{"compound": "gas-phase reaction e + SrH → H⁺ + Sr + 2e", "method": "CCSD(T)//ωB97X-D3(BJ)", "remark": "not checked against measurements", "thermochemical reaction threshold ΔE(0 K) [eV]": 15.23}
{"compound": "gas-phase ion-pair formation e⁻ + Ir(MeCp)(cod) → Ir(cod)⁺ + MeCp⁻ + e⁻", "system": "cod: 1,5-cyclooctadiene", "method": "ωB97M-V//ωB97X-D3(BJ)", "remark": "not checked against measurements", "thermochemical reaction threshold ΔE(0 K) [eV]": 9.30}
{"compound": "gas-phase dissociative electron attachment e⁻ + GaMe(Me-amd) → Ga(Me-amd) + CH3⁻", "system": "Me-amd: N,N'-dimethylacetamidinato", "method": "PBE0-D3(BJ)//ωB97X-D3(BJ)", "remark": "not checked against measurements", "thermochemical reaction threshold ΔE(0 K) [eV]": 1.40}
{"compound": "ion-pair production in the gas phase (e + MoCl2Br3 → MoCl2Br2⁺ + Br⁻ + e)", "method": "CCSD(T)//ωB97X-D3(BJ)", "remark": "not checked against measurements; some of this molecule's thresholds have a large triples correction", "thermochemical reaction threshold ΔE(0 K) [eV]": 6.56}
{"compound": "the gas-phase dissociative ionization e⁻ + TiCpF2 → TiCpF⁺ + F + 2 e⁻", "method": "r2SCAN-D4//ωB97X-D3(BJ)", "remark": "not checked against measurements", "thermochemical reaction threshold ΔE(0 K) [eV]": 12.69}
{"compound": "the gas-phase dissociative electron attachment e⁻ + CHFClI → CHFI + Cl⁻", "method": "r2SCAN-D4//ωB97X-D3(BJ)", "remark": "not checked against measurements", "thermochemical reaction threshold ΔE(0 K) [eV]": -0.29}
{"compound": "gas-phase dissociative electron attachment e⁻ + BHMeCl → BMeCl + H⁻", "method": "PBE0-D3(BJ)//ωB97X-D3(BJ)", "remark": "not checked against measurements", "thermochemical reaction threshold ΔE(0 K) [eV]": 3.67}
{"compound": "reaction CHFClBr(g) + e⁻ → CHClBr(g) + F⁻(g)", "method": "PBE0-D3(BJ)//ωB97X-D3(BJ)", "remark": "not checked against measurements", "thermochemical reaction threshold ΔE(0 K) [eV]": 1.25}
{"compound": "the gas-phase dissociative electron attachment e⁻ + GeH2I2 → GeH2I⁻ + I", "method": "CCSD(T)//ωB97X-D3(BJ)", "remark": "not checked against measurements", "thermochemical reaction threshold ΔE(0 K) [eV]": 0.14}
{"compound": "gas-phase dissociative electron attachment e⁻ + CuCl(py) → Cu(py)⁻ (as loosely held pieces) + Cl", "system": "py: pyridine", "method": "B2GP-PLYP-D3(BJ)//ωB97X-D3(BJ)", "remark": "not checked against measurements", "thermochemical reaction threshold ΔE(0 K) [eV]": 4.27}
{"compound": "gas-phase dissociative ionization e⁻ + BMe2(OiPr) → BMe2⁺ + OiPr + 2 e⁻", "method": "PBE0-D3(BJ)//ωB97X-D3(BJ)", "remark": "not checked against measurements", "thermochemical reaction threshold ΔE(0 K) [eV]": 11.74}
{"compound": "gas-phase dissociative ionization e⁻ + InH3(NCMe) → InH2(NCMe)⁺ + H + 2 e⁻", "system": "NCMe: acetonitrile", "method": "r2SCAN-D4//ωB97X-D3(BJ)", "remark": "not checked against measurements", "thermochemical reaction threshold ΔE(0 K) [eV]": 8.44}
{"compound": "GaHI⁺ + H + 2e⁻ channel in electron ionization of gaseous GaH2I", "method": "ωB97M-V//ωB97X-D3(BJ)", "remark": "not checked against measurements", "thermochemical reaction threshold ΔE(0 K) [eV]": 10.42}
{"compound": "gas-phase dissociative ionization e⁻ + GaMe2(NHtBu) → GaMe2 + NHtBu⁺ (rearranged) + 2 e⁻", "method": "ωB97M-V//ωB97X-D3(BJ)", "remark": "not checked against measurements", "thermochemical reaction threshold ΔE(0 K) [eV]": 8.60}
{"compound": "the gas-phase dissociative electron attachment e⁻ + ZrCp(NMe2) → ZrCp + NMe2⁻", "method": "B2GP-PLYP-D3(BJ)//ωB97X-D3(BJ)", "remark": "not checked against measurements; a ground state's spin is unsure", "thermochemical reaction threshold ΔE(0 K) [eV]": 3.55}
{"compound": "gas-phase dissociative ionization e⁻ + MoCl3(NMe2) → MoCl3 + NMe2⁺ + 2 e⁻", "method": "PBE0-D3(BJ)//ωB97X-D3(BJ)", "remark": "not checked against measurements; a ground state's spin is unsure; the ion is taken intact, though it has a lower isomer", "thermochemical reaction threshold ΔE(0 K) [eV]": 11.49}
{"compound": "the gas-phase dissociative electron attachment e⁻ + MnOF2 → MnF2 + O⁻", "method": "CCSD(T)//ωB97X-D3(BJ)", "remark": "not checked against measurements; some of this molecule's thresholds have a large triples correction; spin-contaminated", "thermochemical reaction threshold ΔE(0 K) [eV]": 1.24}
{"compound": "gas-phase EI fragmentation Ru(O2CH)3 + e⁻ → [O2CH]⁺ (rearrangement ion) + Ru(O2CH)2 + 2e⁻", "method": "B2GP-PLYP-D3(BJ)//ωB97X-D3(BJ)", "remark": "not checked against measurements", "thermochemical reaction threshold ΔE(0 K) [eV]": 10.75}
{"compound": "gas-phase fragmentation of RuH2(PF3)4 into separated RuH2(PF3)3⁺ (isomerized) and PF3⁻ ions by inelastic electron scattering", "method": "B2GP-PLYP-D3(BJ)//ωB97X-D3(BJ)", "remark": "not checked against measurements", "thermochemical reaction threshold ΔE(0 K) [eV]": 10.63}
{"compound": "gas-phase dissociative electron attachment e⁻ + SnMe(OH)2 → SnMe(OH)⁻ + OH", "method": "ωB97M-V//ωB97X-D3(BJ)", "remark": "not checked against measurements", "thermochemical reaction threshold ΔE(0 K) [eV]": 1.82}
{"compound": "ion-pair production in the gas phase (e + ReO2Cl2 → ReOCl2⁺ + O⁻ + e)", "method": "ωB97M-V//ωB97X-D3(BJ)", "remark": "not checked against measurements; a ground state's spin is unsure", "thermochemical reaction threshold ΔE(0 K) [eV]": 13.14}
{"compound": "the gas-phase dissociative electron attachment e⁻ + HfCp(OMe)3 → HfCp(OMe)2 + OCH3⁻", "method": "B2GP-PLYP-D3(BJ)//ωB97X-D3(BJ)", "remark": "not checked against measurements", "thermochemical reaction threshold ΔE(0 K) [eV]": 3.44}
{"compound": "gas-phase dissociative ionization e⁻ + HfMe3 → HfMe2 + CH3⁺ + 2 e⁻", "method": "PBE0-D3(BJ)//ωB97X-D3(BJ)", "remark": "not checked against measurements; the spin-orbit correction may lower a closed shell slightly too much", "thermochemical reaction threshold ΔE(0 K) [eV]": 13.13}
{"compound": "gas-phase dissociative ionization e⁻ + GeMe3(SiMe3) → GeMe3 + SiMe3⁺ + 2 e⁻", "method": "ωB97M-V//ωB97X-D3(BJ)", "remark": "not checked against measurements", "thermochemical reaction threshold ΔE(0 K) [eV]": 9.33}
{"compound": "production of GeH3⁻ plus SiCl3 by dissociative attachment of a free electron to vapor-phase Si(GeH3)Cl3", "method": "CCSD(T)//ωB97X-D3(BJ)", "remark": "not checked against measurements", "thermochemical reaction threshold ΔE(0 K) [eV]": 1.59}
{"compound": "dissociative electron ionisation of an isolated FeBr2 molecule giving neutral FeBr, Br⁺ and 2 outgoing electrons", "method": "B2GP-PLYP-D3(BJ)//ωB97X-D3(BJ)", "remark": "not checked against measurements; a ground state's spin is unsure", "thermochemical reaction threshold ΔE(0 K) [eV]": 15.70}
{"compound": "gas-phase dissociative electron attachment e⁻ + Zn(tBu)2 → Zn(tBu) + tBu⁻", "method": "ωB97M-V//ωB97X-D3(BJ)", "remark": "not checked against measurements", "thermochemical reaction threshold ΔE(0 K) [eV]": 2.52}
{"compound": "gas-phase dissociative electron attachment e⁻ + TaCl5(PMe3) → TaCl4(PMe3) + Cl⁻", "method": "B2GP-PLYP-D3(BJ)//ωB97X-D3(BJ)", "remark": "not checked against measurements", "thermochemical reaction threshold ΔE(0 K) [eV]": 0.31}
{"compound": "production of NH2⁻ plus SiCl(NH2)2 by dissociative attachment of a free electron to vapor-phase SiCl(NH2)3", "method": "PBE0-D3(BJ)//ωB97X-D3(BJ)", "remark": "not checked against measurements", "thermochemical reaction threshold ΔE(0 K) [eV]": 4.02}
{"compound": "gas-phase dissociative ionization e⁻ + CH2NMe2 → MeN=CH2 + CH3⁺ + 2 e⁻", "system": "parent molecule: dimethylaminomethyl radical", "method": "ωB97M-V//ωB97X-D3(BJ)", "remark": "not checked against measurements", "thermochemical reaction threshold ΔE(0 K) [eV]": 10.61}
{"compound": "ion-pair production in the gas phase (e + RhBr(CO)2 → Rh(CO)2⁺ + Br⁻ + e)", "method": "PBE0-D3(BJ)//ωB97X-D3(BJ)", "remark": "not checked against measurements; a ground state's spin is unsure", "thermochemical reaction threshold ΔE(0 K) [eV]": 7.79}
{"compound": "gas-phase dissociative electron attachment e⁻ + WOCl4(NHMe2) → WOCl3(NHMe2)⁻ + Cl", "method": "PBE0-D3(BJ)//ωB97X-D3(BJ)", "remark": "not checked against measurements; a ground state's spin is unsure", "thermochemical reaction threshold ΔE(0 K) [eV]": 0.93}